Calculated properties

According to r2SCAN+U shifted to the HSE06 gap, K4Co3F12 (space group C2/m) has a n(0) of 1.55, a high-frequency relative permittivity of 2.39, a n at 589 nm of 1.57, a static electronic birefringence of 0.032, a birefringence (λ = 589 nm) of 0.033 and a direct absorption edge (α = 1 μm⁻¹) of 3.86 eV.
According to r2SCAN shifted to the HSE06 gap, SiO2 (silica) (space group P2_13) has a n(0) of 1.45, a high-frequency relative permittivity of 2.11, a n at 589 nm of 1.46, an Abbe coefficient of 91, a direct absorption edge (α = 1 μm⁻¹) of 9.04 eV and a theoretical absorption onset relative to the band gap of 1.46 eV. Measurements on SiO2 (amorphous) find an electronic permittivity of 2.15 (high-frequency dielectric constant). Measurements on SiO2 (amorphous, fused quartz) find a refractive index of 1.46 (visible).